DFT results

BaCdCu4O6 in Pmm2 | DFT-LDA | density of states within about 0.4 eV of the Fermi level 0.307 states/eV per atom
TiIrO4 in P-421m | DFT (PBEsol) | density of states within about 0.4 eV of the Fermi level 0.370 states/eV per atom | energy relative to the I41md order -11.42 meV/atom